KGa3 in I-4m2 | r²SCAN | κ_lat along the a axis at 300 K from the phonon Boltzmann equation in r2SCAN: 1.29 W/m·K | κ_lat,b (300 K, BTE, r2SCAN): 1.29 W/m·K | c-axis lattice thermal conductivity at 300 K from the Boltzmann transport equation with r2SCAN: 1.36 W/m·K | cutoff MFP giving half of the total lattice thermal conductivity at 300 K by the BTE with the r2SCAN meta-GGA: 23.9 nm | Tr(κL)/3 of the isotopically pure material at 300 K (BTE, r2SCAN functional): 1.32 W/m·K | 4-phonon to total scattering rate ratio for heat-carrying modes (phonon BTE, r2SCAN, 300 K): 8.0 %
trigonal Sr2SF2 in #164 | r²SCAN | κ_lat along the a axis at 300 K from the phonon Boltzmann equation in r2SCAN: 5.48 W/m·K | κ_lat,b (300 K, BTE, r2SCAN): 5.48 W/m·K | c-axis lattice thermal conductivity at 300 K from the Boltzmann transport equation with r2SCAN: 6.19 W/m·K | cutoff MFP giving half of the total lattice thermal conductivity at 300 K by the BTE with the r2SCAN meta-GGA: 24.1 nm | Tr(κL)/3 of the isotopically pure material at 300 K (BTE, r2SCAN functional): 5.74 W/m·K | 4-phonon to total scattering rate ratio for heat-carrying modes (phonon BTE, r2SCAN, 300 K): 7.1 %
orthorhombic zirconium tin oxide ZrSnO4 in #65 | r²SCAN | κ_lat along the a axis at 300 K from the phonon Boltzmann equation in r2SCAN: 24.23 W/m·K | κ_lat,b (300 K, BTE, r2SCAN): 25.89 W/m·K | c-axis lattice thermal conductivity at 300 K from the Boltzmann transport equation with r2SCAN: 39.19 W/m·K | cutoff MFP giving half of the total lattice thermal conductivity at 300 K by the BTE with the r2SCAN meta-GGA: 63.1 nm | Tr(κL)/3 of the isotopically pure material at 300 K (BTE, r2SCAN functional): 30.62 W/m·K | 4-phonon to total scattering rate ratio for heat-carrying modes (phonon BTE, r2SCAN, 300 K): 4.0 %
NaLuTe2 in R-3m | r²SCAN+rVV10 | κ_lat along the a axis at 300 K from the phonon Boltzmann equation in r2SCAN: 2.86 W/m·K | κ_lat,b (300 K, BTE, r2SCAN): 2.86 W/m·K | c-axis lattice thermal conductivity at 300 K from the Boltzmann transport equation with r2SCAN: 1.33 W/m·K | cutoff MFP giving half of the total lattice thermal conductivity at 300 K by the BTE with the r2SCAN meta-GGA: 15.9 nm | Tr(κL)/3 of the isotopically pure material at 300 K (BTE, r2SCAN functional): 2.38 W/m·K | 4-phonon to total scattering rate ratio for heat-carrying modes (phonon BTE, r2SCAN, 300 K): 13.5 %
MgZnSeS in P3m1 | r²SCAN+rVV10 | κ_lat along the a axis at 300 K from the phonon Boltzmann equation in r2SCAN: 18.90 W/m·K | κ_lat,b (300 K, BTE, r2SCAN): 18.90 W/m·K | c-axis lattice thermal conductivity at 300 K from the Boltzmann transport equation with r2SCAN: 13.65 W/m·K | cutoff MFP giving half of the total lattice thermal conductivity at 300 K by the BTE with the r2SCAN meta-GGA: 100.8 nm | Tr(κL)/3 of the isotopically pure material at 300 K (BTE, r2SCAN functional): 18.01 W/m·K | 4-phonon to total scattering rate ratio for heat-carrying modes (phonon BTE, r2SCAN, 300 K): 14.3 %
monoclinic Ag2Al2Te3Se in #5 | r²SCAN+rVV10 | κ_lat along the a axis at 300 K from the phonon Boltzmann equation in r2SCAN: 1.11 W/m·K | κ_lat,b (300 K, BTE, r2SCAN): 1.11 W/m·K | c-axis lattice thermal conductivity at 300 K from the Boltzmann transport equation with r2SCAN: 1.20 W/m·K | cutoff MFP giving half of the total lattice thermal conductivity at 300 K by the BTE with the r2SCAN meta-GGA: 29.8 nm | Tr(κL)/3 of the isotopically pure material at 300 K (BTE, r2SCAN functional): 1.11 W/m·K | 4-phonon to total scattering rate ratio for heat-carrying modes (phonon BTE, r2SCAN, 300 K): 24.8 %
monoclinic chromium titanium vanadium selenide CrTiVSe4 in #8 | r²SCAN (remark: without scattering by spins) | κ_lat along the a axis at 300 K from the phonon Boltzmann equation in r2SCAN: 5.08 W/m·K | κ_lat,b (300 K, BTE, r2SCAN): 7.08 W/m·K | c-axis lattice thermal conductivity at 300 K from the Boltzmann transport equation with r2SCAN: 5.66 W/m·K | Tr(κL)/3 of the isotopically pure material at 300 K (BTE, r2SCAN functional): 6.18 W/m·K | lattice thermal conductivity along the most conductive direction at 300 K (BTE, r2SCAN): 7.08 W/m·K
Cu2ZnSnSeS3 in Cm | r²SCAN | κ_lat along the a axis at 300 K from the phonon Boltzmann equation in r2SCAN: 8.83 W/m·K | κ_lat,b (300 K, BTE, r2SCAN): 7.58 W/m·K | c-axis lattice thermal conductivity at 300 K from the Boltzmann transport equation with r2SCAN: 7.96 W/m·K | cutoff MFP giving half of the total lattice thermal conductivity at 300 K by the BTE with the r2SCAN meta-GGA: 219.4 nm | Tr(κL)/3 of the isotopically pure material at 300 K (BTE, r2SCAN functional): 8.01 W/m·K | 4-phonon to total scattering rate ratio for heat-carrying modes (phonon BTE, r2SCAN, 300 K): 15.2 %
tetragonal lithium zinc indium sulfide LiZn2InS4 in #121 | r²SCAN+rVV10 | κ_lat along the a axis at 300 K from the phonon Boltzmann equation in r2SCAN: 13.16 W/m·K | κ_lat,b (300 K, BTE, r2SCAN): 13.16 W/m·K | c-axis lattice thermal conductivity at 300 K from the Boltzmann transport equation with r2SCAN: 12.73 W/m·K | cutoff MFP giving half of the total lattice thermal conductivity at 300 K by the BTE with the r2SCAN meta-GGA: 217.1 nm | Tr(κL)/3 of the isotopically pure material at 300 K (BTE, r2SCAN functional): 13.32 W/m·K | 4-phonon to total scattering rate ratio for heat-carrying modes (phonon BTE, r2SCAN, 300 K): 11.6 %
La2Hf2O5S2 in I4/mmm | r²SCAN | κ_lat along the a axis at 300 K from the phonon Boltzmann equation in r2SCAN: 11.90 W/m·K | κ_lat,b (300 K, BTE, r2SCAN): 11.90 W/m·K | c-axis lattice thermal conductivity at 300 K from the Boltzmann transport equation with r2SCAN: 4.86 W/m·K | cutoff MFP giving half of the total lattice thermal conductivity at 300 K by the BTE with the r2SCAN meta-GGA: 61.2 nm | Tr(κL)/3 of the isotopically pure material at 300 K (BTE, r2SCAN functional): 9.58 W/m·K | 4-phonon to total scattering rate ratio for heat-carrying modes (phonon BTE, r2SCAN, 300 K): 5.6 %
ZrTi2N4 in Cmcm | r²SCAN (remark: without scattering by electrons; metallic, and in good metals electrons carry most of the heat; the lattice part leaves out scattering by electrons, so may be too high) | κ_lat along the a axis at 300 K from the phonon Boltzmann equation in r2SCAN: 13.42 W/m·K | κ_lat,b (300 K, BTE, r2SCAN): 5.86 W/m·K | c-axis lattice thermal conductivity at 300 K from the Boltzmann transport equation with r2SCAN: 5.51 W/m·K | Tr(κL)/3 of the isotopically pure material at 300 K (BTE, r2SCAN functional): 8.34 W/m·K | lattice thermal conductivity along the most conductive direction at 300 K (BTE, r2SCAN): 13.42 W/m·K
orthorhombic Li2SiO3 in #36 | r²SCAN | κ_lat along the a axis at 300 K from the phonon Boltzmann equation in r2SCAN: 10.99 W/m·K | κ_lat,b (300 K, BTE, r2SCAN): 12.74 W/m·K | c-axis lattice thermal conductivity at 300 K from the Boltzmann transport equation with r2SCAN: 16.34 W/m·K | cutoff MFP giving half of the total lattice thermal conductivity at 300 K by the BTE with the r2SCAN meta-GGA: 46.8 nm | Tr(κL)/3 of the isotopically pure material at 300 K (BTE, r2SCAN functional): 13.54 W/m·K | 4-phonon to total scattering rate ratio for heat-carrying modes (phonon BTE, r2SCAN, 300 K): 6.2 %